DFT results

Calculations on Sn2Ti3ScC2 (space group P3m1) with r2SCAN meta-GGA yield a DOS(EF) (with SOC) of 0.38 per eV per atom.

Calculations on RhLaP2 (space group R-3m) with r2SCAN meta-GGA yield an interband contribution to ε2 at 3 eV of 15 and an interband contribution to ε2 at 5 eV of 8.6.

Calculations on PdIrNb14 (space group Cmmm) with r2SCAN meta-GGA yield a Vzz(Pd) of 7.74 ×10²¹ V/m², a quadrupole asymmetry parameter for palladium of 0.65, a modulus of the palladium nuclear quadrupole coupling e²Qq/h of 124 MHz and a highest nuclear quadrupole resonance frequency of palladium of 34.6 MHz.

Calculations on Rb3Pa2Se5Cl2 (space group I4/mmm) with r2SCAN+rVV10 yield an electron occupation of the 4p subshell per rubidium atom of 6.0, a rubidium 4p band centre (filled states only, Fermi level at zero) of -11.92 eV, an electron occupation of the 6d subshell per protactinium atom of 2.7, an electron occupation of the 5f subshell per protactinium atom of 1.7, a protactinium 5f band centre (filled states only, Fermi level at zero) of -2.01 eV and an electron occupation of the 4p subshell per selenium atom of 4.5.

With r2SCAN meta-GGA, we obtain for TaSc2C3 (space group C2/m) a plasma energy ħω_p of 4.75 eV, a vF,rms of 5.10 ×10⁵ m/s, a ρλ of 11.8 ×10⁻¹⁶ Ω m², an ωp,min of 4.45 eV, a maximum plasma energy ħω_p of 4.97 eV and a ρλ along the most favorable axis of 10.6 ×10⁻¹⁶ Ω m².

Calculations on C24H34Cl4N2O4Ti (space group P-1) with r2SCAN+rVV10 yield an electron effective mass at 4° from the b axis of 2.4 m₀ and a conduction-band effective mass 26° off the bc-plane normal of 13 m₀.

Calculations on In2CsBr4 (space group C2) with r2SCAN+rVV10 yield an electron occupation of the 5p subshell per cesium atom of 6.0, a Cs 5p-band center vs. VBM (occupied states) of -8.14 eV, an electron occupation of the 5s subshell per indium atom of 1.6, an In 5s-band center vs. VBM (occupied states) of -3.38 eV, an electron occupation of the 5p subshell per indium atom of 1.1 and an electron occupation of the 4p subshell per bromine atom of 5.4.

With r2SCAN+rVV10, we obtain for La4B2CI5 (space group C2/m) a DOS(EF) (with SOC) of 0.11 per eV per atom.